{"compound": "a-Sn–Ge–Sb–Te (10 at.% Sn, 50 at.% Ge, 10 at.% Sb and 30 at.% Te)", "method": "r²SCAN+rVV10", "remark": "a learned potential made the glass", "harmonic cV at 500 K [J g⁻¹ K⁻¹]": 0.249, "harmonic cV at 600 K [J g⁻¹ K⁻¹]": 0.250}
{"compound": "amorphous Zr54Hf38Ba8 oxynitride with 50% N", "method": "r²SCAN+rVV10", "remark": "a learned potential made the glass", "harmonic cV at 100 K [J g⁻¹ K⁻¹]": 0.138, "harmonic cV at 150 K [J g⁻¹ K⁻¹]": 0.204, "harmonic cV at 200 K [J g⁻¹ K⁻¹]": 0.255, "harmonic cV at 250 K [J g⁻¹ K⁻¹]": 0.293, "harmonic cV at 300 K [J g⁻¹ K⁻¹]": 0.321, "harmonic cV at 400 K [J g⁻¹ K⁻¹]": 0.356}
{"compound": "a-C-N-Si-H (28 at.% N, 25 at.% Si and 5 at.% H, balance C, ρ = 2.903 g/cm³)", "method": "r²SCAN+rVV10", "remark": "a learned potential made the glass; the alloy has partly unmixed", "harmonic cV at 500 K [J g⁻¹ K⁻¹]": 1.07, "harmonic cV at 600 K [J g⁻¹ K⁻¹]": 1.18}
{"compound": "a-In0.95Zn0.05Ox", "method": "r²SCAN+rVV10", "remark": "a learned potential made the glass", "harmonic cV at 100 K [J g⁻¹ K⁻¹]": 0.168, "harmonic cV at 150 K [J g⁻¹ K⁻¹]": 0.241, "harmonic cV at 200 K [J g⁻¹ K⁻¹]": 0.296, "harmonic cV at 250 K [J g⁻¹ K⁻¹]": 0.336, "harmonic cV at 300 K [J g⁻¹ K⁻¹]": 0.363, "harmonic cV at 400 K [J g⁻¹ K⁻¹]": 0.397}